DFT results

Q: What does PBEsol give for HfRu4Si4Sr in C2/m ((010)-plane biaxial strain: -0.8%)?
A: The maximum first-shell bond length around hafnium is 3.465 angstrom and the ε_⊥ (normal to the (010) plane) is 0.726 %.

Task: estimate the PBEsol result for GeHfO8Si2 in Imm2 (P = 10 GPa).
Answer: maximum first-shell bond length around hafnium 2.028 angstrom and volumetric strain -3.708 %

Task: estimate the PBE result for HfMgZn4 in Pmma ((001)-plane biaxial strain: -0.75%).
Answer: maximum first-shell bond length around hafnium 3.181 angstrom and ε_⊥ (normal to the (001) plane) 0.531 %

Q: What does PBE give for Hf2Li6O7 in C2/c (-2.4% strain applied along the [100] axis)?
A: The maximum first-shell bond length around hafnium is 2.166 angstrom and the strain averaged over the two transverse directions is 0.577 %.